HSE06+D3 predicts that monoclinic GeF₄ (germanium tetrafluoride) (C2/c, No. 15) (remark: doubtful: two programs disagree under rVV10) has a lattice parameter a of 9.177 Å, a b-axis length of 4.477 Å and a unit cell dimension c of 8.560 Å.

DFT-r2SCAN predicts that Ag5Au2 (I4/mmm) has a lattice parameter a of 2.882 Å, a unit cell dimension c of 29.23 Å, a ρ of 12.77 g cm⁻³, a mean nearest-neighbor separation of 2.882 Å, a shortest Au–X distance (X in the first shell) of 2.882 Å and a longest Au–X distance (X = first-shell neighbor) of 2.955 Å.

DFT-r2SCAN gives tetragonal TiNi₄Al₅ (P4/mmm, No. 123) (+1% biaxial strain parallel to (001)) a lattice parameter a of 2.887 Å, a unit cell dimension c of 15.22 Å, a ρ of 5.464 g cm⁻³, a mean nearest-neighbor separation of 2.517 Å, a shortest Al–X distance (X in the first shell) of 2.482 Å and a longest Al–X distance (X = first-shell neighbor) of 2.487 Å.

DFT-HSE06 gives monoclinic Mg₃Al₂P₄ (C2/c, No. 15) a lattice parameter a of 12.34 Å, a b-axis length of 8.486 Å, a unit cell dimension c of 6.831 Å, a ρ of 2.330 g cm⁻³, a mean nearest-neighbor separation of 2.431 Å and a β (conventional cell) of 90.92 deg.